{"compound": "rock-salt CaS", "space_group": "Fm-3m", "system": "+2.4% biaxial strain in the (111) plane", "method": "GW (G₀W₀@PBE)", "calculated minimum vertical band gap [eV]": 5.018, "expt.": "unstrained CaS (NaCl structure, Fm-3m): smallest direct gap 5.34 eV (2 K, at X)"}
{"compound": "ordered Hf0.5Zr0.5O2", "space_group": "P-4m2", "method": "PW91", "calculated electronic band gap [eV]": 4.32}
{"compound": "ordered Ga0.5In0.5BN2", "space_group": "P4/mmm", "method": "PET-MAD-S 1.6 (machine-learned potential)", "remark": "without LO-TO splitting", "top zone-centre optical mode [cm⁻¹]": 860}
{"compound": "ordered Na0.5Li0.5WO2", "space_group": "C2/m", "system": "uniaxial strain ε = +1.5% along [010]", "method": "PET-OMat-S (machine-learned potential)", "strain energy E_s [meV/atom]": 0.637, "uniaxial stress σ (positive in tension) [GPa]": 0.912}
{"compound": "cubic SrRuO3", "space_group": "Pm-3m", "method": "GGA-PBE", "net magnetization [μ_B/atom]": 0.33, "expt.": "SrRuO3 (orthorhombic): saturation moment per atom 0.28 μB (low temperature)"}
{"compound": "rock-salt VN", "method": "SevenNet-0 (machine-learned potential)", "enthalpy of formation [eV atom⁻¹]": -1.00, "expt.": "formation enthalpy -217.3 kJ/mol (B1)"}
{"compound": "GaAlO3", "space_group": "R-3c", "method": "GGA-PBEsol", "lattice constant a [angstrom]": 4.946, "lattice constant c [angstrom]": 13.01, "crystallographic density D_x [g/cm³]": 5.229, "mean distance to the closest neighbouring atom [angstrom]": 1.842}
{"compound": "L12 TaCo3", "space_group": "Pm-3m", "system": "-0.75% biaxial strain in the (110) plane", "method": "optB88-vdW", "N(E) within ~0.2 eV of E_F [states/eV per atom]": 1.006, "⟨v_F⟩ [10⁵ m/s]": 2.542, "strain energy E_s [meV/atom]": 1.878, "half-trace of the in-plane stress tensor (compression negative) [GPa]": -3.639}
{"compound": "TiCo6Pb3Si3", "space_group": "P3m1", "system": "on the lattice of TiCo6Ge3Si3", "method": "GGA-PBE", "N(E) within ~0.4 eV of E_F [states/eV per atom]": 0.730}
{"compound": "HfGe3O8", "space_group": "Cmmm", "method": "GGA-PBEsol", "calculated minimum vertical band gap [eV]": 1.313}
{"compound": "Ga2NAs", "space_group": "R3m", "system": "in the unit cell of Ga2NP", "method": "PBE+D3(BJ)", "N(E) within ~0.2 eV of E_F [states/eV per atom]": 0.122}
{"compound": "ordered Hf0.25Ti0.75Si", "space_group": "Pmmm", "system": "under biaxial strain of +3% in the (010) plane", "method": "GGA-PBE", "remark": "doubtful: the k-mesh, or the interpolation on it, may be too coarse", "N(E) within ~0.2 eV of E_F [states/eV per atom]": 0.534}
{"compound": "GaAlBi2", "space_group": "P-4m2", "method": "B3LYP", "calculated electronic band gap [eV]": 0.48}
{"compound": "ordered Si3.5Ge1.5C2", "space_group": "Imm2", "method": "GGA-PBEsol", "average volume per atom [Å³ per atom]": 14.1}
{"compound": "PbSnCa6O2", "space_group": "Fm-3m", "method": "GGA-PBE", "longitudinal wave velocity of the polycrystalline aggregate [km s⁻¹]": 5.097, "transverse elastic wave velocity in the polycrystal [km s⁻¹]": 3.199, "θ_D from the mean sound velocity [K]": 368.7}
{"compound": "PtTiS2Se2", "space_group": "P2/m", "method": "PBE+D3(BJ)", "average volume per atom [Å³ per atom]": 19.7}